When non-polar orthorhombic (Pbcn) Hf0.75Zr0.25O2 with Mg on 3.12% of the cation sites and compensating vacancies on 1.56% of the O sites (stress-free, one quasi-random Hf23Zr8MgO63 cell) is calculated with DFT-r2SCAN (remark: not checked against measurements), the calculated band gap (counting any defect levels) is 4.4 eV.

When antipolar orthorhombic Pbca ZrO₂ with a beryllium cation fraction of 3.12% and a compensating oxygen-vacancy concentration of 1.56% of O sites (in-plane lattice fixed to the polar phase's (001) plane at +2% biaxial strain, most stable orientation of this phase, one Zr₃₁BeO₆₃ special quasirandom structure) is calculated with HSE06 on r2SCAN+rVV10 geometries (remark: not checked against measurements), the calculated band gap (counting any defect levels) is 5.3 eV.

When Na-doped monoclinic ZrO₂ (P21/c) with Na on 6.25% of cation sites and charge-compensating vacancies on 4.69% of O sites (relaxed lattice parameters and positions (zero stress), one Zr₃₀Na₂O₆₁ SQS, no configurational averaging) is calculated with DFT-PBEsol (remark: not checked against measurements), the calculated band gap (counting any defect levels) is 3.6 eV.

We ran DFT (LDA) on zinc blende AlN co-doped with 25% Mg and 25% Ge on the cation sites (relaxed lattice parameters and positions (zero stress), one Al₂₄Mg₁₂Ge₁₂N₄₈ SQS, no configurational averaging) (remark: the same calculation in HSE06 missed its lab check) and found that its calculated band gap (counting any defect levels) is 1.9 eV.

When the polar Pca2₁ phase of HfO₂ with 6.25 cat.% Er and compensating vacancies on 1.56% of O sites (in-plane lattice fixed to the polar phase's (001) plane at 0% biaxial strain, most stable orientation of this phase, one Hf₃₀Er₂O₆₃ special quasirandom structure) is calculated with HSE06 on r2SCAN+rVV10 geometries (remark: not checked against measurements; 4f levels left out), the calculated band gap (counting any defect levels) is 4.9 eV.

When polar orthorhombic (Pca21) ZrO2 with Ce on 12.5% of the cation sites, with the dopants filling adjacent cation planes in turn, normal to the polar phase's a axis (stress-free, Zr28Ce4O64 cell) is calculated with DFT-HSE06 (remark: not checked against measurements), the calculated band gap (counting any defect levels) is 4.0 eV.

We ran HSE06 on r2SCAN+rVV10 geometries on a bilayer of SnSSe (Se-Sn-S from the bottom) on SnSSe (S-Sn-Se from the bottom) in AbC AcB stacking (sites labeled bottom to top, uppercase for anions and lowercase for cations) (remark: not checked against measurements) and found that its calculated band gap is 1.6 eV.

We ran r2SCAN+rVV10 on HfO₂ in the antipolar Pbca structure, dual-substituted on the cation sublattice with 6.25% Al and 3.12% Mo (relaxed lattice parameters and positions (zero stress), one Hf₂₉Al₂MoO₆₄ SQS, no configurational averaging) (remark: not checked against measurements) and found that its calculated band gap (counting any defect levels) is 2.3 eV.

We ran DFT-HSE06 on wurtzite AlN with 2.08% of the anions replaced by As (Al₄₈N₄₇As supercell, cell shape and volume relaxed to zero stress) (remark: this method missed its lab check) and found that its calculated band gap (counting any defect levels) is 4.4 eV.

When Si/Ti co-substituted HfO₂ (monoclinic, P21/c) with cation fractions of 6.25% and 6.25%, respectively (relaxed lattice parameters and positions (zero stress), one Hf₂₈Si₂Ti₂O₆₄ SQS, no configurational averaging) is calculated with DFT-r2SCAN (remark: not checked against measurements; a more distorted form of the stress-free monoclinic phase is lower), the calculated band gap (counting any defect levels) is 3.4 eV.

When layered hexagonal (held flat) Al0.75Sc0.25N with Zn on 4.17% of the cation sites and Si on 4.17% of the cation sites (stress-free, one quasi-random Al32Sc12Si2Zn2N48 cell) is calculated with DFT-r2SCAN (remark: the same calculation in HSE06 missed its lab check), the calculated band gap (counting any defect levels) is 2.3 eV.

We ran HSE06 on r2SCAN+rVV10 geometries on zincblende Zn₀.₆₇Mg₀.₃₃O with 4.17% Be cation substitution (relaxed lattice parameters and positions (zero stress), one Zn₃₀Mg₁₆Be₂O₄₈ SQS, no configurational averaging) (remark: this method missed its lab check) and found that its calculated band gap (counting any defect levels) is 3.3 eV.

We ran HSE06 on r2SCAN+rVV10 geometries on a bilayer of PtSSe (S-Pt-Se from the bottom) on PtSSe (Se-Pt-S from the bottom) in AcB CbA stacking (sites labeled bottom to top, uppercase for anions and lowercase for cations) (remark: not checked against measurements) and found that its calculated band gap is 1.6 eV.

We ran HSE06 on r2SCAN+rVV10 geometries on antipolar Pbca Hf₀.₅Zr₀.₅O₂ co-doped with 6.25% Al and 6.25% Gd on the cation sublattice and charge-compensated by 3.12% vacancies on the O sublattice (relaxed lattice parameters and positions (zero stress), one Hf₁₄Zr₁₄Al₂Gd₂O₆₂ SQS, no configurational averaging) (remark: not checked against measurements; 4f levels left out) and found that its calculated band gap (counting any defect levels) is 5.5 eV.

We ran DFT-PBEsol on Sr-site-substituted SrTiO₃ in the perovskite structure (4 Ba per 8 f.u.) (one quasi-random cell, (110) film at -2% biaxial strain, space group Ama2) (remark: not checked against measurements; for one orientation of the dopants) and found that its calculated band gap is 1.9 eV.

We ran DD-PBE0 on r2SCAN+rVV10 geometries on NaCl-type MgO with 4 Y on Mg sites and 2 vacant Mg sites in 16 formula units (lowest in energy of the arrangements tried, cell shape and volume relaxed, space group C2) (remark: not checked against measurements) and found that its calculated band gap is 6.6 eV.

We ran HSE06 on r2SCAN+rVV10 geometries on the polar Pca2₁ phase of HfO₂ with 6.25 cat.% Ca and compensating vacancies on 3.12% of O sites ((111) epitaxial film, biaxial strain of +2%, alloy modelled by one Hf₃₀Ca₂O₆₂ SQS, spatially uniform switching by oxygen transit through the metal planes, via Pbcm) and found that its calculated band gap (at the transition state) is 5.0 eV.

When polar Pca2₁ ZrO₂ with cation-site fractions of 3.12% Ba and 6.25% Ta (relaxed lattice parameters and positions (zero stress), one Zr₂₉Ta₂BaO₆₄ SQS, no configurational averaging) is calculated with HSE06 on r2SCAN+rVV10 geometries (remark: not checked against measurements), the calculated band gap (counting any defect levels) is 5.0 eV.

We ran HSE06 on r2SCAN+rVV10 geometries on Mg and Hf co-doped wurtzite GaN (8.33% and 8.33% of cation sites, respectively) (-2% biaxially strained (0001) film, disorder represented by a single Ga₄₀Mg₄Hf₄N₄₈ SQS, concerted polarization flip through the flat-layered hexagonal structure) and found that its calculated band gap (at the transition state) is 3.0 eV.

When La-doped t-HfO₂ (P42/nmc, 12.5% cation substitution, 3.12% of O sites vacant for charge compensation, dopants filling successive cation planes normal to the polar-phase c axis) (Hf₂₈La₄O₆₂ supercell, cell shape and volume relaxed to zero stress) is calculated with r2SCAN+rVV10 (remark: not checked against measurements; the tetragonal cell is distorted, and is tetragonal only on average), the calculated band gap (counting any defect levels) is 4.7 eV.

We ran HSE06 on r2SCAN+rVV10 geometries on polar orthorhombic (Pca21) Hf₀.₅Zr₀.₅O₂ with N on 3.12% of the anion sites and compensating vacancies on 1.56% of the O sites ((111)-oriented film at +2% epitaxial strain, biaxial, one Hf₁₆Zr₁₆O₆₁N₂ special quasirandom structure, uniform switching in which polar layers become spacers and vice versa) and found that its calculated band gap (at the transition state) is 4.4 eV.

When antipolar orthorhombic ZrO₂ (space group Pbca) in which scandium substitutes for 3.12% of the cations and chlorine for 1.56% of the anions (relaxed lattice parameters and positions (zero stress), one Zr₃₁ScO₆₃Cl SQS, no configurational averaging) is calculated with HSE06 on r2SCAN+rVV10 geometries (remark: not checked against measurements), the calculated band gap (counting any defect levels) is 5.4 eV.

When the Ruddlesden-Popper phase Sr₅Ti₄O₁₃ with 1 Zr substituted for Ti in a cell of 2 formula units (stress-free C2 structure) is calculated with DFT (LDA) (remark: not checked against measurements), the calculated band gap is 1.9 eV.

We ran HSE06 on r2SCAN+rVV10 geometries on polar Pca2₁ HfO₂ with cation-site fractions of 12.5% Al and 6.25% W (stress-free, single Hf₂₆Al₄W₂O₆₄ special quasirandom structure, collective polarization reversal through the nonpolar tetragonal intermediate) (remark: the tetragonal structure is distorted) and found that its calculated band gap (at the transition state) is 4.0 eV.

When a bilayer of MoSiGeN4 (N-Si-N-Mo-N-Ge-N from the bottom) on MoSi2N4 in AbBcBbA BaAcAaB stacking (bottom-up stacking notation, uppercase anions, strained into a commensurate 1×1 cell) is calculated with r2SCAN+rVV10 (remark: not checked against measurements), the calculated band gap is 1.6 eV.

We ran HSE06 on r2SCAN+rVV10 geometries on wurtzite ZnO with Sc on 8.33% of the cation sites and compensating vacancies on 4.17% of the cation sites (stress-free, one quasi-random Zn42Sc4O48 cell, lowest unconstrained path found for polarization reversal in 48 formula units) and found that its calculated band gap (at the transition state) is 2.9 eV.

When tetragonal (P42/nmc) Hf₀.₅Zr₀.₅O₂:K with K at a cation-site fraction of 6.25% and compensating V_O at an O-site fraction of 4.69% (relaxed lattice parameters and positions (zero stress), one Hf₁₅Zr₁₅K₂O₆₁ SQS, no configurational averaging) is calculated with DFT-PBEsol (remark: not checked against measurements; the tetragonal cell is distorted, and is tetragonal only on average), the calculated band gap (counting any defect levels) is 4.0 eV.

We ran DFT-r2SCAN on layered hexagonal (held flat) GaN with Be on 4.17% of the cation sites and Hf on 4.17% of the cation sites (stress-free, one quasi-random Ga44Be2Hf2N48 cell) (remark: the same calculation in HSE06 missed its lab check) and found that its calculated band gap (counting any defect levels) is 1.9 eV.

When layered hexagonal (held flat) GaN with Sr on 4.17% of the cation sites and Sn on 4.17% of the cation sites (stress-free, one quasi-random Ga44Sr2Sn2N48 cell) is calculated with DFT-PBEsol (remark: the same calculation in HSE06 missed its lab check), the calculated band gap (counting any defect levels) is 1.1 eV.

We ran HSE06 on r2SCAN+rVV10 geometries on monoclinic (P21/c) Hf0.75Zr0.25O2 with La on 12.5% of the cation sites and compensating vacancies on 3.12% of the O sites (stress-free, one quasi-random Hf21Zr7La4O62 cell) (remark: not checked against measurements) and found that its calculated band gap (counting any defect levels) is 5.2 eV.

When BaTiO₃ in the perovskite structure with 1 Ca and 1 Zr substituting for Ba and Ti, respectively, per 8 f.u. (one SQS supercell relaxed to zero stress, R3m symmetry) is calculated with DD-PBE0 on r2SCAN+rVV10 geometries (remark: not checked against measurements), the calculated band gap is 4.1 eV.

When orthorhombic Pca2₁ ZrO₂ ((011)-oriented layer strained biaxially by +1%, whole-crystal polarization flip by way of the tetragonal polymorph) is calculated with HSE06 on r2SCAN+rVV10 geometries, the calculated band gap (at the transition state) is 5.9 eV.